When the nitrogen–tantalum complex (N_{O}–Ta_{Hf}) in monoclinic HfO2 (charge -1, spin 1/2, on the O site with 4 Hf at a mean 2.20 Å, about C1 symmetry, nucleus: Ta with 6 O at 2.05 to 2.24 Å and 1 N at 2.12 Å, part of the defect and with the most spin) is calculated with r2SCAN on HSE06 geometries (remark: transition-metal guests' couplings missed their lab check; the orbital term is left out, and may be large; the isotropic part lacks core polarization; in a test radical the isotropic part was over 25% off the all-electron value), the axial component b of the ¹⁸¹Ta hyperfine tensor (A∥ = A_iso + 2b) is -51.7 MHz.